DFT results

potassium metasilicate (K2SiO3) (space group P21/c) by r²SCAN shifted to the HSE06 gap -> n(589 nm) at 35° from c 1.55, refractive index n along [010] at λ = 589 nm 1.55, refractive index n at 17° from [100] (λ = 589 nm) 1.56 [lab value: K2SiO3 (phase not stated): refractive index 1.52 (at 589 nm, least principal value, 298 K)]
Tl2Pu2Br7 (thallium plutonium bromide) (space group Cmmm) by r²SCAN+U -> nearest-neighbour bond length d(Pu–Br) 3.01 Å, nearest-neighbour bond length d(Tl–Br) 3.23 Å
Pd4PtBi2 intermetallic (space group C2/m) by DFT-r2SCAN -> mean Pd Bader volume 17.1 Å³, mean Pt Bader volume 18.5 Å³, mean Bi Bader volume 20.2 Å³
LaGd3O4Br4 (space group Amm2) by r²SCAN+rVV10 -> highest spin moment in any atom-centred sphere 6.85 μB
ZnGa3 intermetallic (space group P4/mmm) by DFT-r2SCAN -> average volume per atom 16.9 Å³/atom
vanadium oxydifluoride (VOF2) (space group P1) by r²SCAN+U -> elastic shear modulus 45.9 GPa, modulus of elasticity in tension 91.3 GPa, Poisson's ratio 0.00, crystallographic density Dx 3.49 g/cc, bulk modulus of elasticity 23.7 GPa, Ranganathan–Ostoja-Starzewski anisotropy index 2.5 [lab value: VOF2 (phase not stated): density 3.396 g/cm³ (293 K, pycnometry)]
SmPd2Ge2 (samarium palladium germanide) (space group I4/mmm) by DFT-r2SCAN -> plasma energy 5.45 eV, Fermi-surface rms average of vF 6.82 ×10⁵ m/s, ρ0λ product 11.8 ×10⁻¹⁶ Ω m², lowest Drude plasma frequency 4.67 eV, max. plasma freq. 6.76 eV, ρλ along the most favorable axis 8.13 ×10⁻¹⁶ Ω m²
Nb12Pt3In (space group Pmmm) by DFT-r2SCAN -> N_4d(EF) of Nb in states/(eV·Nb atom) 1.28, N_5d(EF) of Pt in states/(eV·Pt atom) 0.57, N_5s(EF) of In in states/(eV·In atom) 0.025, N_5p(EF) of In in states/(eV·In atom) 0.19
Ba2Cu3 (space group R-3m) by DFT-r2SCAN -> unscreened plasma energy of the conduction electrons 3.41 eV, minimum unscreened plasma energy over polarizations 3.34 eV, position of the lowest plasmon resonance 6.94 eV, −Re(ε)/Im(ε) at a wavelength of 633 nm 0.35, opaque-surface solar absorptance α_sol 45 %, T_vis of a 10 nm film 48 %
La4P2Cl3 (space group P-3m1) by r²SCAN+rVV10 -> nearest-neighbour bond length d(La–P) 2.91 Å, nearest-neighbour bond length d(La–Cl) 2.95 Å
NaSr3RuO6 (sodium strontium ruthenium oxide) (space group R-3c) by r²SCAN with spin–orbit coupling -> magnetocrystalline anisotropy K -0.10 MJ/m³, magnetic anisotropy energy (MAE) -0.098 meV per magnetic atom
C4H10N4O6 (space group P21/c) by r²SCAN+rVV10 -> energy separation ΔE to the next valence band 0.00 eV